Calculated properties

| Formula | Case | Method | Remark | Length of the new Al-N bond in the product [Å] |
|---|---|---|---|---|
| NH$_2$- and H-covered AlN(10-10), each outermost Al bearing one NH$_2$ and each outermost N one H | reaction N-H* + N-AlMe(OiPr)* → (N)2Al(OiPr)* + CH4 (later ligand exchange; following N-H* + AlMe2(OiPr) → N-AlMe(OiPr)* + CH4; the grafted Al is bonded to one N and one NH2 of the surface), in-plane supercell area 0.93 nm² | r2SCAN+rVV10 | may be largely strain | 1.83 |
| amorphous Si3N4 with 4.3 NH2 and 4.3 NH per nm² | reaction N-H* + AlMe2(OiPr) → N-AlMe(OiPr)* + CH4 (AlMe2(OiPr) = isopropoxodimethylaluminium), 1.16 nm² cell | r2SCAN+rVV10 | its edge-sharing tetrahedra may be unusually reactive; one patch of a glass that a learned potential made; the slab has a lower form | 1.88 |